r²SCAN + spin-orbit coupling run on Ba3Ti2O7 in Fmm2, n-type carriers finished: S at carrier concentration 1e+18 cm⁻³ and T = 300 K = -599 μV/K, S at carrier concentration 1e+19 cm⁻³ and T = 300 K = -402 μV/K, S at carrier concentration 1e+20 cm⁻³ and T = 300 K = -210 μV/K, S at carrier concentration 1e+21 cm⁻³ and T = 300 K = -48 μV/K
HSE06 + spin-orbit coupling run on CdAlSbTe in R3m, p-type transport finished: S at carrier concentration 1e+18 cm⁻³ and T = 300 K = 356 μV/K, S at carrier concentration 1e+19 cm⁻³ and T = 300 K = 184 μV/K, S at carrier concentration 1e+20 cm⁻³ and T = 300 K = 92 μV/K, S at carrier concentration 1e+21 cm⁻³ and T = 300 K = 27 μV/K
r²SCAN + spin-orbit coupling run on rock-salt PbTe in Fm-3m, p-type transport (remark: The undoped crystal's own electrons and holes change the coefficient by 10 μV/K or more up to 10¹⁸ per cm³ at 300 K, up to 10¹⁹ at 600 K and up to 10²⁰ at 900 K, and the second set's often at heavier doping and lower temperature too. Those values hang on the gap, and on giving electrons and holes the same relaxation time. r2SCAN usually makes a gap too narrow. HSE06 gives these bands a gap of 0.20 eV) finished: S at carrier concentration 1e+18 cm⁻³ and T = 300 K = 242 μV/K, S at carrier concentration 1e+19 cm⁻³ and T = 300 K = 150 μV/K, S at carrier concentration 1e+20 cm⁻³ and T = 300 K = 143 μV/K, S at carrier concentration 1e+21 cm⁻³ and T = 300 K = 51 μV/K
HSE06 + spin-orbit coupling run on K2B12H12 in Fm-3, n-type carriers finished: S at carrier concentration 1e+18 cm⁻³ and T = 300 K = -424 μV/K, S at carrier concentration 1e+19 cm⁻³ and T = 300 K = -232 μV/K, S at carrier concentration 1e+20 cm⁻³ and T = 300 K = -79 μV/K
HSE06 + spin-orbit coupling run on perovskite BaHfS3, n-type carriers finished: S at carrier concentration 1e+18 cm⁻³ and T = 300 K = -426 μV/K, S at carrier concentration 1e+19 cm⁻³ and T = 300 K = -249 μV/K, S at carrier concentration 1e+20 cm⁻³ and T = 300 K = -133 μV/K, S at carrier concentration 1e+21 cm⁻³ and T = 300 K = -40 μV/K
HSE06 + spin-orbit coupling run on Wadsley–Roth Nb9O21(PO4) in I-4, n-type carriers finished: S at carrier concentration 1e+18 cm⁻³ and T = 300 K = -647 μV/K, S at carrier concentration 1e+19 cm⁻³ and T = 300 K = -449 μV/K, S at carrier concentration 1e+20 cm⁻³ and T = 300 K = -253 μV/K, S at carrier concentration 1e+21 cm⁻³ and T = 300 K = -72 μV/K
r²SCAN + spin-orbit coupling run on Zn2In2S5 in R3m, n-type carriers (remark: The undoped crystal's own electrons and holes change the coefficient by 10 μV/K or more up to 10¹⁸ per cm³ at 600 K and up to 10¹⁹ at 900 K, and the second set's often at heavier doping and lower temperature too. Those values hang on the gap, and on giving electrons and holes the same relaxation time. r2SCAN usually makes a gap too narrow. HSE06 gives these bands a gap of 0.85 eV) finished: S at carrier concentration 1e+18 cm⁻³ and T = 300 K = -274 μV/K, S at carrier concentration 1e+19 cm⁻³ and T = 300 K = -111 μV/K, S at carrier concentration 1e+20 cm⁻³ and T = 300 K = -32 μV/K
HSE06 + spin-orbit coupling run on TiTeSe4 in Imma, p-type transport finished: S at carrier concentration 1e+18 cm⁻³ and T = 300 K = 246 μV/K, S at carrier concentration 1e+19 cm⁻³ and T = 300 K = 94 μV/K, S at carrier concentration 1e+20 cm⁻³ and T = 300 K = 58 μV/K
HSE06 + spin-orbit coupling run on Sn2(PO4)Cl in Ama2, p-type transport finished: S at carrier concentration 1e+18 cm⁻³ and T = 300 K = 459 μV/K, S at carrier concentration 1e+19 cm⁻³ and T = 300 K = 267 μV/K, S at carrier concentration 1e+20 cm⁻³ and T = 300 K = 123 μV/K, S at carrier concentration 1e+21 cm⁻³ and T = 300 K = 52 μV/K
HSE06 + spin-orbit coupling run on Mg3(AsO4)2 in P21/c, n-type carriers finished: S at carrier concentration 1e+18 cm⁻³ and T = 300 K = -392 μV/K, S at carrier concentration 1e+19 cm⁻³ and T = 300 K = -202 μV/K, S at carrier concentration 1e+20 cm⁻³ and T = 300 K = -63 μV/K
HSE06 + spin-orbit coupling run on YCuS2 in P212121, electrons finished: S at carrier concentration 1e+18 cm⁻³ and T = 300 K = -426 μV/K, S at carrier concentration 1e+19 cm⁻³ and T = 300 K = -234 μV/K, S at carrier concentration 1e+20 cm⁻³ and T = 300 K = -84 μV/K, S at carrier concentration 1e+21 cm⁻³ and T = 300 K = -49 μV/K
HSE06 + spin-orbit coupling run on BaAg2Se2 in P-3m1, p-type transport finished: S at carrier concentration 1e+18 cm⁻³ and T = 300 K = 421 μV/K, S at carrier concentration 1e+19 cm⁻³ and T = 300 K = 242 μV/K, S at carrier concentration 1e+20 cm⁻³ and T = 300 K = 126 μV/K, S at carrier concentration 1e+21 cm⁻³ and T = 300 K = 53 μV/K
r²SCAN + spin-orbit coupling run on Sn3O4 in Pbam, holes (remark: The undoped crystal's own electrons and holes change the coefficient by 10 μV/K or more up to 10¹⁸ per cm³ at 900 K, and the second set's often at heavier doping and lower temperature too. Those values hang on the gap, and on giving electrons and holes the same relaxation time. r2SCAN usually makes a gap too narrow. HSE06 gives these bands a gap of 1.77 eV) finished: S at carrier concentration 1e+18 cm⁻³ and T = 300 K = 541 μV/K, S at carrier concentration 1e+19 cm⁻³ and T = 300 K = 345 μV/K, S at carrier concentration 1e+20 cm⁻³ and T = 300 K = 163 μV/K, S at carrier concentration 1e+21 cm⁻³ and T = 300 K = 46 μV/K
r²SCAN + spin-orbit coupling run on Zr3O3N2 in Cmcm, p-type transport finished: S at carrier concentration 1e+18 cm⁻³ and T = 300 K = 647 μV/K, S at carrier concentration 1e+19 cm⁻³ and T = 300 K = 450 μV/K, S at carrier concentration 1e+20 cm⁻³ and T = 300 K = 264 μV/K, S at carrier concentration 1e+21 cm⁻³ and T = 300 K = 128 μV/K
r²SCAN + spin-orbit coupling run on BaAg2SiTe2Se2 in C2, n-type carriers (remark: The undoped crystal's own electrons and holes change the coefficient by 10 μV/K or more up to 10¹⁸ per cm³ at 600 K and up to 10¹⁹ at 900 K, and the second set's often at heavier doping and lower temperature too. Those values hang on the gap, and on giving electrons and holes the same relaxation time. r2SCAN usually makes a gap too narrow. HSE06 gives these bands a gap of 0.93 eV) finished: S at carrier concentration 1e+18 cm⁻³ and T = 300 K = -389 μV/K, S at carrier concentration 1e+19 cm⁻³ and T = 300 K = -199 μV/K, S at carrier concentration 1e+20 cm⁻³ and T = 300 K = -61 μV/K
r²SCAN + spin-orbit coupling run on NO3Br in P212121, p-type transport finished: S at carrier concentration 1e+18 cm⁻³ and T = 300 K = 584 μV/K, S at carrier concentration 1e+19 cm⁻³ and T = 300 K = 387 μV/K, S at carrier concentration 1e+20 cm⁻³ and T = 300 K = 200 μV/K, S at carrier concentration 1e+21 cm⁻³ and T = 300 K = 73 μV/K
r²SCAN + spin-orbit coupling run on marcasite-type FeP2 in Pnnm, n-type carriers (remark: The undoped crystal's own electrons and holes change the coefficient by 10 μV/K or more up to 10¹⁸ per cm³ at 600 K and up to 10²⁰ at 900 K, and the second set's often at heavier doping and lower temperature too. Those values hang on the gap, and on giving electrons and holes the same relaxation time. r2SCAN usually makes a gap too narrow. HSE06 gives these bands a gap of 1.54 eV) finished: S at carrier concentration 1e+18 cm⁻³ and T = 300 K = -594 μV/K, S at carrier concentration 1e+19 cm⁻³ and T = 300 K = -396 μV/K, S at carrier concentration 1e+20 cm⁻³ and T = 300 K = -207 μV/K, S at carrier concentration 1e+21 cm⁻³ and T = 300 K = -68 μV/K
r²SCAN + spin-orbit coupling run on Ag2MgO4 in I41/a, p-type transport (remark: The undoped crystal's own electrons and holes change the coefficient by 10 μV/K or more up to 10¹⁸ per cm³ at 900 K, and the second set's often at heavier doping and lower temperature too. Those values hang on the gap, and on giving electrons and holes the same relaxation time. r2SCAN usually makes a gap too narrow; The holes are so heavy that they may hop rather than move in bands, which the calculation assumes) finished: S at carrier concentration 1e+18 cm⁻³ and T = 300 K = 778 μV/K, S at carrier concentration 1e+19 cm⁻³ and T = 300 K = 580 μV/K, S at carrier concentration 1e+20 cm⁻³ and T = 300 K = 385 μV/K, S at carrier concentration 1e+21 cm⁻³ and T = 300 K = 204 μV/K
HSE06 + spin-orbit coupling run on SrCaGaGeN in P21/m, n-type carriers finished: S at carrier concentration 1e+18 cm⁻³ and T = 300 K = -559 μV/K, S at carrier concentration 1e+19 cm⁻³ and T = 300 K = -362 μV/K, S at carrier concentration 1e+20 cm⁻³ and T = 300 K = -170 μV/K, S at carrier concentration 1e+21 cm⁻³ and T = 300 K = -42 μV/K
HSE06 + spin-orbit coupling run on Ba3Ta2O8 in R-3m, n-type carriers finished: S at carrier concentration 1e+18 cm⁻³ and T = 300 K = -386 μV/K, S at carrier concentration 1e+19 cm⁻³ and T = 300 K = -197 μV/K, S at carrier concentration 1e+20 cm⁻³ and T = 300 K = -61 μV/K
HSE06 + spin-orbit coupling run on Ba4SrO5 in I4/m, n-type carriers finished: S at carrier concentration 1e+18 cm⁻³ and T = 300 K = -516 μV/K, S at carrier concentration 1e+19 cm⁻³ and T = 300 K = -320 μV/K, S at carrier concentration 1e+20 cm⁻³ and T = 300 K = -140 μV/K, S at carrier concentration 1e+21 cm⁻³ and T = 300 K = -34 μV/K
r²SCAN + spin-orbit coupling run on Ba2WO3F4 in Cc, p-type transport (remark: The holes are so heavy that they may hop rather than move in bands, which the calculation assumes) finished: S at carrier concentration 1e+18 cm⁻³ and T = 300 K = 785 μV/K, S at carrier concentration 1e+19 cm⁻³ and T = 300 K = 586 μV/K, S at carrier concentration 1e+20 cm⁻³ and T = 300 K = 388 μV/K, S at carrier concentration 1e+21 cm⁻³ and T = 300 K = 188 μV/K
HSE run on HoWO4Cl in C2/m, n-type carriers finished: S at carrier concentration 1e+18 cm⁻³ and T = 300 K = -524 μV/K, S at carrier concentration 1e+19 cm⁻³ and T = 300 K = -328 μV/K, S at carrier concentration 1e+20 cm⁻³ and T = 300 K = -147 μV/K, S at carrier concentration 1e+21 cm⁻³ and T = 300 K = -36 μV/K
r²SCAN + spin-orbit coupling run on Ag3TaS4 in P-43m, electrons finished: S at carrier concentration 1e+18 cm⁻³ and T = 300 K = -482 μV/K, S at carrier concentration 1e+19 cm⁻³ and T = 300 K = -296 μV/K, S at carrier concentration 1e+20 cm⁻³ and T = 300 K = -173 μV/K, S at carrier concentration 1e+21 cm⁻³ and T = 300 K = -75 μV/K
r²SCAN + spin-orbit coupling run on Ag2MgGeTe4 in I-42m, electrons (remark: The undoped crystal's own electrons and holes change the coefficient by 10 μV/K or more up to 10¹⁹ per cm³ at 600 K and up to 10²⁰ at 900 K, and the second set's often at heavier doping and lower temperature too. Those values hang on the gap, and on giving electrons and holes the same relaxation time. r2SCAN usually makes a gap too narrow. HSE06 gives these bands a gap of 0.60 eV) finished: S at carrier concentration 1e+18 cm⁻³ and T = 300 K = -223 μV/K, S at carrier concentration 1e+19 cm⁻³ and T = 300 K = -146 μV/K, S at carrier concentration 1e+20 cm⁻³ and T = 300 K = -84 μV/K, S at carrier concentration 1e+21 cm⁻³ and T = 300 K = -32 μV/K
HSE06 + spin-orbit coupling run on ZnAlPSe in R3m, holes finished: S at carrier concentration 1e+18 cm⁻³ and T = 300 K = 504 μV/K, S at carrier concentration 1e+19 cm⁻³ and T = 300 K = 313 μV/K, S at carrier concentration 1e+20 cm⁻³ and T = 300 K = 151 μV/K, S at carrier concentration 1e+21 cm⁻³ and T = 300 K = 59 μV/K
HSE06 + spin-orbit coupling run on Hg3Se2S in Cc, n-type carriers finished: S at carrier concentration 1e+18 cm⁻³ and T = 300 K = -78 μV/K, S at carrier concentration 1e+19 cm⁻³ and T = 300 K = -36 μV/K
HSE06 + spin-orbit coupling run on Na2LiAlH6 in Fm-3m, electrons finished: S at carrier concentration 1e+18 cm⁻³ and T = 300 K = -556 μV/K, S at carrier concentration 1e+19 cm⁻³ and T = 300 K = -360 μV/K, S at carrier concentration 1e+20 cm⁻³ and T = 300 K = -180 μV/K, S at carrier concentration 1e+21 cm⁻³ and T = 300 K = -65 μV/K
r²SCAN + spin-orbit coupling run on SrBiSbO6 in P-31c, n-type carriers finished: S at carrier concentration 1e+18 cm⁻³ and T = 300 K = -402 μV/K, S at carrier concentration 1e+19 cm⁻³ and T = 300 K = -211 μV/K, S at carrier concentration 1e+20 cm⁻³ and T = 300 K = -73 μV/K
r²SCAN + spin-orbit coupling run on K2Mg(H2P2O7)2·2H2O in P-1, electrons finished: S at carrier concentration 1e+18 cm⁻³ and T = 300 K = -411 μV/K, S at carrier concentration 1e+19 cm⁻³ and T = 300 K = -220 μV/K, S at carrier concentration 1e+20 cm⁻³ and T = 300 K = -72 μV/K
HSE06 + spin-orbit coupling run on ZnGa2O4 in Imma, n-type carriers finished: S at carrier concentration 1e+18 cm⁻³ and T = 300 K = -323 μV/K, S at carrier concentration 1e+19 cm⁻³ and T = 300 K = -144 μV/K, S at carrier concentration 1e+20 cm⁻³ and T = 300 K = -38 μV/K
r²SCAN + spin-orbit coupling run on Ba2YTaO6 in Fm-3m, n-type carriers finished: S at carrier concentration 1e+18 cm⁻³ and T = 300 K = -550 μV/K, S at carrier concentration 1e+19 cm⁻³ and T = 300 K = -355 μV/K, S at carrier concentration 1e+20 cm⁻³ and T = 300 K = -182 μV/K, S at carrier concentration 1e+21 cm⁻³ and T = 300 K = -74 μV/K